First-principles data

PET-OMat-S (machine-learned potential) predicts that MgSiBi2 in P4/mmm (remark: without LO-TO splitting) has a highest-frequency Γ mode without LO–TO splitting of 146 cm-1. GAM predicts that AsAu$_2$PSr$_2$ in P$\bar{6}$m2 (remark: without LO-TO splitting) has a highest-frequency Γ mode without LO–TO splitting of 151 cm-1. LDA gives InGeTe3 in R-3 (remark: doubtful: it includes the strain energy of another functional's geometry) a formation energy of -0.15 eV/atom. GW (G0W0 from HSE06) predicts that Al$_2$InN$_4$Y in P3m1 has a calculated band gap of 2.69 eV. r2SCAN gives N$_4$Ta$_2$TiZr in Pmm2 ((001) in-plane biaxial strain of -2%) an electronic density of states near the Fermi level (within about 0.2 eV) of 0.339 states/eV per atom, an energy difference ΔE with respect to the unstrained lattice of 18.83 meV atom⁻¹ and an average in-plane normal stress (+ tensile, − compressive) of -14.44 GPa. r2SCAN predicts that Cd$_2$SeTe in P4/nmm has an electronic density of states near the Fermi level (within about 0.2 eV) of 0.218 states/eV per atom. rev-vdW-DF2 gives PbS$_3$ in P2$_1$/m (under an applied pressure of 1.5 GPa) a volume of 23.7 Å³ per atom. PBEsol gives AsLaSbY in R3m an electronic density of states near the Fermi level (within about 0.2 eV) of 0.159 states/eV per atom, an average v$_F$ of 5.761 10⁵ m/s, a G$_H$ of 38.52 GPa, a modulus of elasticity (Hill average) of 97.27 GPa, a single-crystal elastic constant C11 of 114.7 GPa and a single-crystal elastic constant C12 of 35.97 GPa.